Calculations on an In atom (neighbours O at 2.08, 2.13, 2.13, 2.22 and 2.39 Å; nearest metal Zn at 3.13 Å; 2.81 Å from the defect) at an O vacancy with one H 3.2 Å away (charge 0; as H on metal; the missing O was bonded to 3 In and 1 Ga; the metals nearest to the vacant site are In at 1.9 Å, Zn at 2.1 Å, In at 2.3 Å, Ga at 3.0 Å and Ga at 3.5 Å) in low-density amorphous structure of InGaZnO₄ at 5.53 grams per cubic centimetre with LAK on r²SCAN geometries (remark: not checked against measurements; a learned potential made the glass; the isotropic part lacks core polarization; this form is never the stable one in HSE06) yield an a_iso(¹¹⁵In) of 271 MHz, a ¹¹⁵In hyperfine coupling tensor principal component (smallest in magnitude) of 265 MHz, a second-strongest principal hyperfine coupling to the indium-115 nucleus of 265 MHz and a principal value of A(¹¹⁵In) with the largest magnitude of 284 MHz.
With LAK on r²SCAN geometries, we obtain for an In atom (neighbours O at 2.06, 2.10, 2.14, 2.18 and 2.28 Å; nearest metal Ga at 3.06 Å; 3.8 Å from the defect) at an O vacancy holding one H (charge 0; as H on metal; the missing O was bonded to 4 In; nearest metals In at 2.0 Å, In at 2.3 Å, In at 2.4 Å, Ga at 3.4 Å and Ga at 3.6 Å) in amorphous indium gallium oxide with an atomic In:Ga ratio of 1:2 (remark: not checked against measurements; a learned potential made the glass; it may ionize in a larger cell; the isotropic part lacks core polarization; this form is never the stable one in HSE06) an a_iso(¹¹⁵In) of 322 MHz, a ¹¹⁵In hyperfine coupling tensor principal component (smallest in magnitude) of 321 MHz, a second-strongest principal hyperfine coupling to the indium-115 nucleus of 321 MHz and a principal value of A(¹¹⁵In) with the largest magnitude of 324 MHz.